Calculated properties

Calculations on Mg3SSe2 (Immm, no. 71) with r2SCAN meta-GGA (remark: doubtful) yield a conduction-band effective mass of 0.32 mₑ.
With DFT (PBEsol), we obtain for YSc4Ir5 (P4/mmm) a minimum optical phonon frequency ω_min at the Γ point (imaginary modes negative) of 47.24 cm^-1.